First-principles data

At the r2SCAN on r2SCAN+rVV10 geometries level, a C atom (in C4H15HfN2O3Si; bonded to 3 H and N; C-N 1.45 Å) of the adsorbed product of the step Hf-O-H* + SiH(NMe2)3 → Hf-O-SiH(NMe2)2* + HNMe2 (earlier: HfCl4 binds at O-H and loses Cl as HCl, then H2O replaces the grafted group's Cl with OH, releasing HCl (three times)) on α-cristobalite SiO2(101) with 4.9 Q³ silanols/nm² (coverage 0.61 per nm²) (remark: the product may have lower forms) shows a C Bader charge (ground state) of 0.40 e, a Bader charge on C in the core-hole state, including the charge of the hole of -0.76 e and a Bader electrons gained by the adsorbate upon core-hole creation (overestimates the charge transfer) of 0.05. According to r2SCAN on r2SCAN+rVV10 geometries, a C atom (in C10H9ClHf; bonded to 2 C and Hf, and to 2 Mo of the surface) of reacted HfCp2Cl2 (split into C10H9ClHf (on Mo), H (on Mo) and Cl (on Mo)) on Mo(110) (clean surface) (coverage 0.89 per nm²) (remark: other products may be lower) has a C Bader charge (ground state) of -0.45 e, a Bader charge on C in the core-hole state, including the charge of the hole of -1.24 e and a Bader electrons gained by the adsorbate upon core-hole creation (overestimates the charge transfer) of 0.86. According to r2SCAN on r2SCAN+rVV10 geometries, a C atom (in C3H7Cl2Si; bonded to 2 H and 2 C) of the adsorbed product of the step O-H* + Si(nPr)Cl3 → O-Si(nPr)Cl2* + HCl on hydroxylated α-Al2O3(0001), with 15.3 bridging OH per nm² (coverage 0.73 per nm²) (remark: the product may have lower forms) has a C Bader charge (ground state) of 0.03 e, a Bader charge on C in the core-hole state, including the charge of the hole of -1.07 e and a Bader electrons gained by the adsorbate upon core-hole creation (overestimates the charge transfer) of 0.09. At the r2SCAN on r2SCAN+rVV10 geometries level, a C atom (bonded to 3 H and Pt; C-Pt 2.11 Å) of intact adsorbed Pt(MeCp)Me3 on bare NiSi(010), in the setting Pnma, whose b is the shortest axis (coverage 0.89 per nm²) (remark: the thin slab distorts; the surface is metastable, as it has a lower form; partly dissociated, with a bond stretched by over 18%; at best metastable, as a reacted form is lower; a charge-transfer final state, so the main line may lie higher) shows a Bader charge on C in the core-hole state, including the charge of the hole of -1.08 e and a Bader electrons gained by the adsorbate upon core-hole creation (overestimates the charge transfer) of 0.88. According to r2SCAN on r2SCAN+rVV10 geometries, a C atom (bonded to 3 H and Si; C-Si 1.86 Å; one of 5 alike) of intact adsorbed SiMe3(NHSiMe3) on Ir(111)-(2×2) with 0.25 ML of O in fcc sites (coverage 0.98 per nm²) has a C Bader charge (ground state) of -0.76 e, a Bader charge on C in the core-hole state, including the charge of the hole of -1.40 e, a Bader electrons gained by the adsorbate upon core-hole creation (overestimates the charge transfer) of 0.29 and a range of initial-state C 1s core-level shifts among like atoms (max − min) of 0.38 eV. According to r2SCAN on r2SCAN+rVV10 geometries, a C atom (in C2H5N; bonded to 2 H and N, and to Ru of the surface) of the adsorbed product of the step NMe2* → MeN=CH2* + H* (earlier: NMe2 is adsorbed alone) on Ru(0001) (clean surface) (coverage 0.99 per nm²) (remark: the product may have lower forms) has a C Bader charge (ground state) of 0.18 e, a Bader charge on C in the core-hole state, including the charge of the hole of -0.72 e and a Bader electrons gained by the adsorbate upon core-hole creation (overestimates the charge transfer) of 0.78. According to r2SCAN on r2SCAN+rVV10 geometries, a C atom (in CO2; bonded to 2 O, and to Si of the surface) of reacted CO2 (inserted into a surface Si-Si bond) on (2×1)-reconstructed Si(100) surface with one Si–OH and one Si–H per dimer, all Si–OH on the same side of the row (coverage 0.85 per nm²) (remark: other products may be lower; less sure, as electrons probably drifted into a level that the hole pulls down) has a Bader charge on C in the core-hole state, including the charge of the hole of 0.23 e and a Bader electrons gained by the adsorbate upon core-hole creation (overestimates the charge transfer) of 0.64. At the r2SCAN on r2SCAN+rVV10 geometries level, a C atom (in C4F5; bonded to 2 C) of reacted hexafluorobutadiene (split into C4F5 (on Hf and O) and F (on Hf)) on clean monoclinic HfO2(-111) slab (coverage 0.76 per nm²) (remark: other products may be lower) shows a C Bader charge (ground state) of 0.05 e, a Bader charge on C in the core-hole state, including the charge of the hole of -1.32 e and a Bader electrons gained by the adsorbate upon core-hole creation (overestimates the charge transfer) of 0.19.